DFT results

Crystal	Space group	observed	Functional	Result
Sr21B6N20	No. 3	-	r²SCAN	mass per unit volume 4.22 g/cc; energy above the convex hull of competing phases 33 meV atom⁻¹; cohesive energy 4.66 eV per atom
Pt3W	No. 164	-	GGA-PBEsol	mass per unit volume 21.06 g/cc; energy above the convex hull of competing phases 149 meV atom⁻¹; DOS at the Fermi level 0.89 per eV per atom
FeMnNb2Si2	No. 26	-	r²SCAN	mass per unit volume 6.95 g/cc; energy above the convex hull of competing phases -7 meV atom⁻¹; cohesive energy 5.61 eV per atom; DOS at the Fermi level 0.41 per eV per atom
Cs4TeO5	No. 79	-	r²SCAN+rVV10	mass per unit volume 5.35 g/cc; energy above the convex hull of competing phases -61 meV atom⁻¹; cohesive energy 3.60 eV per atom
tantalum triselenide (TaSe3)	No. 11	-	r²SCAN+D4	mass per unit volume 7.85 g/cc; energy above the convex hull of competing phases -43 meV atom⁻¹; DOS at the Fermi level 0.15 per eV per atom
LaCu31O48	R3	-	r²SCAN+U	mass per unit volume 6.21 g/cc; energy above the convex hull of competing phases 195 meV atom⁻¹
MoTi2N4	No. 65	-	r²SCAN	mass per unit volume 5.56 g/cc; cohesive energy 6.02 eV per atom; DOS at the Fermi level 0.38 per eV per atom
Re5W3Zr4	No. 38	-	r²SCAN	mass per unit volume 14.33 g/cc; energy above the convex hull of competing phases 9 meV atom⁻¹; cohesive energy 7.34 eV per atom; DOS at the Fermi level 0.79 per eV per atom
Al4Zn	No. 166	-	r²SCAN	mass per unit volume 3.67 g/cc; energy above the convex hull of competing phases 17 meV atom⁻¹; cohesive energy 3.15 eV per atom; DOS at the Fermi level 0.34 per eV per atom
Ba3BN3	No. 123	-	r²SCAN	mass per unit volume 5.23 g/cc; energy above the convex hull of competing phases 0 meV atom⁻¹; cohesive energy 4.81 eV per atom
FeNi6Si	P4/mmm	-	r²SCAN	mass per unit volume 8.50 g/cc; energy above the convex hull of competing phases 20 meV atom⁻¹; cohesive energy 4.92 eV per atom; DOS at the Fermi level 0.63 per eV per atom
Li(AsF5)15(BF4)	P3m1	-	rev-vdW-DF2	mass per unit volume 3.03 g/cc; energy above the convex hull of competing phases 21 meV atom⁻¹
Al4Ga3AuCu6O14	No. 146	-	r²SCAN	mass per unit volume 6.34 g/cc; energy above the convex hull of competing phases 30 meV atom⁻¹; cohesive energy 5.12 eV per atom
InAl2N3	P61	-	r²SCAN	mass per unit volume 4.91 g/cc; energy above the convex hull of competing phases 39 meV atom⁻¹; cohesive energy 5.08 eV per atom
Be4Zn2SeS5	No. 8	-	r²SCAN+rVV10	mass per unit volume 3.44 g/cc; cohesive energy 4.17 eV per atom
lutetium(III) selenide (Lu2Se3)	No. 12	-	r²SCAN+D4	mass per unit volume 7.25 g/cc
ZrScC2	No. 166	-	r²SCAN	mass per unit volume 5.13 g/cc; energy above the convex hull of competing phases 138 meV atom⁻¹; cohesive energy 6.90 eV per atom; DOS at the Fermi level 0.48 per eV per atom
ZnCs6As2Te	No. 166	-	r²SCAN+rVV10	mass per unit volume 3.91 g/cc; energy above the convex hull of competing phases 7 meV atom⁻¹; cohesive energy 2.28 eV per atom
MoSi2	Pnma	MoSi2 (I4/mmm): density 6.31 g/cm³ (given as specific gravity)	r²SCAN	mass per unit volume 5.98 g/cc; energy above the convex hull of competing phases 8 meV atom⁻¹; cohesive energy 5.45 eV per atom; DOS at the Fermi level 0.07 per eV per atom
MgRhSn2	Cmcm	-	r²SCAN	mass per unit volume 7.44 g/cc; energy above the convex hull of competing phases -4 meV atom⁻¹; cohesive energy 3.82 eV per atom; DOS at the Fermi level 0.32 per eV per atom
RbCu3Ni4P8O27F	No. 1	-	r²SCAN+U	mass per unit volume 3.96 g/cc; energy above the convex hull of competing phases 56 meV atom⁻¹
V4AlMgO8	No. 216	-	r²SCAN	mass per unit volume 4.44 g/cc; energy above the convex hull of competing phases 16 meV atom⁻¹; cohesive energy 6.12 eV per atom; DOS at the Fermi level 0.44 per eV per atom
V2MgRb2Cs4PoO8	No. 82	-	r²SCAN	mass per unit volume 3.83 g/cc; energy above the convex hull of competing phases 94 meV atom⁻¹; cohesive energy 4.44 eV per atom
zinc orthoarsenite (Zn3As2O6)	No. 55	density 4.27 g/cm³ (reinerite, specific gravity)	r²SCAN	mass per unit volume 4.26 g/cc; energy above the convex hull of competing phases -28 meV atom⁻¹; cohesive energy 3.99 eV per atom